Calculated properties

crystal, space group, theory, formation energy from the elements [eV/atom]
Ta4B3P, R-3m, HSE06 hybrid DFT, -0.75
orthorhombic Zr3GeO, #63, SevenNet-l3i5 (machine-learned potential), -1.46